Calculated properties

* Y2AcS4 (Cmcm): r²SCAN main component V_zz of the EFG tensor at Y -1.59 ×10²¹ V/m², EFG asymmetry parameter η at the Y site 0.33, main component V_zz of the EFG tensor at Ac 24.1 ×10²¹ V/m², EFG asymmetry parameter η at the Ac site 0.76
* actinium gallium silicide Ac2GaSi (P21/m): r²SCAN main component V_zz of the EFG tensor at Si -1.84 ×10²¹ V/m², EFG asymmetry parameter η at the Si site 0.91
* intermetallic BaNi2In (P63/mmc): r²SCAN main component V_zz of the EFG tensor at Ba -13.8 ×10²¹ V/m², EFG asymmetry parameter η at the Ba site 0.00, absolute value of the nuclear quadrupole coupling constant of barium 78.9 MHz, maximum barium nuclear quadrupole resonance (NQR) frequency 39.5 MHz, main component V_zz of the EFG tensor at Ni 4.10 ×10²¹ V/m², EFG asymmetry parameter η at the Ni site 0.00
* Ba2Cr2OSe2F2 (I4/mmm): r²SCAN main component V_zz of the EFG tensor at Ba -1.22 ×10²¹ V/m², EFG asymmetry parameter η at the Ba site 0.00, absolute value of the nuclear quadrupole coupling constant of barium 6.94 MHz, maximum barium nuclear quadrupole resonance (NQR) frequency 3.47 MHz, main component V_zz of the EFG tensor at Cr 6.06 ×10²¹ V/m², EFG asymmetry parameter η at the Cr site 0.13
* CaTm2S4 (Pnma): r²SCAN main component V_zz of the EFG tensor at Ca -0.69 ×10²¹ V/m², EFG asymmetry parameter η at the Ca site 0.71, absolute value of the nuclear quadrupole coupling constant of calcium 0.677 MHz, maximum calcium nuclear quadrupole resonance (NQR) frequency 0.137 MHz
* intermetallic MgHfRh2 (P4/mmm): r²SCAN main component V_zz of the EFG tensor at Mg -0.08 ×10²¹ V/m², EFG asymmetry parameter η at the Mg site 0.00, absolute value of the nuclear quadrupole coupling constant of magnesium 0.394 MHz, maximum magnesium nuclear quadrupole resonance (NQR) frequency 0.118 MHz, main component V_zz of the EFG tensor at Hf -3.20 ×10²¹ V/m², EFG asymmetry parameter η at the Hf site 0.00
* lanthanum molybdenum oxide LaMoO4 (C2/c): r2SCAN+U main component V_zz of the EFG tensor at La 9.37 ×10²¹ V/m², EFG asymmetry parameter η at the La site 0.99, absolute value of the nuclear quadrupole coupling constant of lanthanum 46.6 MHz, maximum lanthanum nuclear quadrupole resonance (NQR) frequency 8.94 MHz, main component V_zz of the EFG tensor at Mo 4.08 ×10²¹ V/m², EFG asymmetry parameter η at the Mo site 0.37
* La6GeSb2Te3 (C2/m): r2SCAN+rVV10 main component V_zz of the EFG tensor at Ge 1.00 ×10²¹ V/m², EFG asymmetry parameter η at the Ge site 0.25, absolute value of the nuclear quadrupole coupling constant of germanium 4.74 MHz, maximum germanium nuclear quadrupole resonance (NQR) frequency 0.786 MHz, main component V_zz of the EFG tensor at Sb 1.77 ×10²¹ V/m², EFG asymmetry parameter η at the Sb site 0.17
* NHS2O4Cl2 (P21/c): r2SCAN+rVV10 main component V_zz of the EFG tensor at N -11.0 ×10²¹ V/m², EFG asymmetry parameter η at the N site 0.45, absolute value of the nuclear quadrupole coupling constant of nitrogen 5.45 MHz, maximum nitrogen nuclear quadrupole resonance (NQR) frequency 4.70 MHz, main component V_zz of the EFG tensor at H 2.97 ×10²¹ V/m², EFG asymmetry parameter η at the H site 0.22
* C28H32MnN10O8 (P-1): r2SCAN+rVV10 main component V_zz of the EFG tensor at Mn 2.18 ×10²¹ V/m², EFG asymmetry parameter η at the Mn site 0.20, absolute value of the nuclear quadrupole coupling constant of manganese 17.4 MHz, maximum manganese nuclear quadrupole resonance (NQR) frequency 5.19 MHz
* MgCu2Au (Pmmn): r²SCAN main component V_zz of the EFG tensor at Mg 0.24 ×10²¹ V/m², EFG asymmetry parameter η at the Mg site 0.21, absolute value of the nuclear quadrupole coupling constant of magnesium 1.17 MHz, maximum magnesium nuclear quadrupole resonance (NQR) frequency 0.347 MHz, main component V_zz of the EFG tensor at Cu 0.95 ×10²¹ V/m², EFG asymmetry parameter η at the Cu site 0.90
* intermetallic Sr2CuZn7 (P-4m2): r²SCAN main component V_zz of the EFG tensor at Sr -0.59 ×10²¹ V/m², EFG asymmetry parameter η at the Sr site 0.01, absolute value of the nuclear quadrupole coupling constant of strontium 4.37 MHz, maximum strontium nuclear quadrupole resonance (NQR) frequency 0.728 MHz, main component V_zz of the EFG tensor at Cu 3.30 ×10²¹ V/m², EFG asymmetry parameter η at the Cu site 0.00
* CaYCuSe3 (Cmcm): r²SCAN main component V_zz of the EFG tensor at Cu 1.13 ×10²¹ V/m², EFG asymmetry parameter η at the Cu site 0.38, absolute value of the nuclear quadrupole coupling constant of copper 6.02 MHz, maximum copper nuclear quadrupole resonance (NQR) frequency 3.08 MHz
* intermetallic Hf2ZrAl (P4/mmm): r²SCAN main component V_zz of the EFG tensor at Hf -5.42 ×10²¹ V/m², EFG asymmetry parameter η at the Hf site 0.16, absolute value of the nuclear quadrupole coupling constant of hafnium 441 MHz, maximum hafnium nuclear quadrupole resonance (NQR) frequency 94.3 MHz, main component V_zz of the EFG tensor at Zr -0.84 ×10²¹ V/m², EFG asymmetry parameter η at the Zr site 0.00
* TiSi2O6 (Pbca): r²SCAN main component V_zz of the EFG tensor at Ti -1.36 ×10²¹ V/m², EFG asymmetry parameter η at the Ti site 0.67, absolute value of the nuclear quadrupole coupling constant of titanium 8.13 MHz, maximum titanium nuclear quadrupole resonance (NQR) frequency 1.66 MHz
* Li3BiMg2O6 (C2/m): r²SCAN main component V_zz of the EFG tensor at Bi 9.13 ×10²¹ V/m², EFG asymmetry parameter η at the Bi site 0.51, absolute value of the nuclear quadrupole coupling constant of bismuth 93.2 MHz, maximum bismuth nuclear quadrupole resonance (NQR) frequency 15.2 MHz, main component V_zz of the EFG tensor at Mg 0.38 ×10²¹ V/m², EFG asymmetry parameter η at the Mg site 0.14